F interstitial at the (1/2)⟨110⟩ dislocation of 60° character in platinum (space group Fm-3m, no. 225) (Burgers vector 1/2⟨110⟩, line along ⟨110⟩, glide plane (111), one defect per 8.3 Å of line) was studied in GGA-PBEsol, where its shortest interatomic distance to F in the bulk crystal equals 2.06 Å and its Löwdin atomic charge on F (bulk) equals -0.46 e.
Interstitial fluorine atom at a 90° Shockley partial dislocation in silicon (space group Fd-3m, no. 227) (Burgers vector 1/6⟨112⟩, line along ⟨110⟩, glide plane (111), core structure: glide set, with the single-period reconstruction, one defect per 15.4 Å of line) was studied in r²SCAN, where its nearest-neighbor distance of F in bulk, q = +1 equals 1.75 Å and its q_Löwdin(F), bulk, defect charge +1 equals -0.41 e.